First-principles data

- CSi7 (Pm): PET-OMat-S (machine-learned potential) volume per atom 17.5 A^3/atom